ZnF2 surface with (110) orientation, ligand transfer F* + Hacac → acac* + HF, which hands acac to a top Zn atom (originally bonded to 5 F), 1.65 nm² slab cell by r2SCAN+rVV10 (remark: this method missed its lab check on barriers; a lower path may exist) -> forward activation barrier starting from the adsorbed reactant 1.01 eV, ΔETS (relative to the separated reactants) -0.84 eV, reverse barrier from the adsorbed products 0.05 eV
In-Ga-O in the amorphous phase (In:Ga at. ratio 3:1), O atom (bonded to 4 In; 2.63 Å from the defect) at an O vacancy holding two H (charge +2; as one H on metal and a hydroxyl; the missing O was bonded to 3 In and 1 Ga; nearest metals In at 2.1 Å, Ga at 2.2 Å, In at 2.2 Å, In at 2.5 Å and In at 3.4 Å) by LAK on r2SCAN geometries (remark: such values missed their lab check; a learned potential made the glass) -> ¹⁷O quadrupolar coupling constant C_Q -2.77 MHz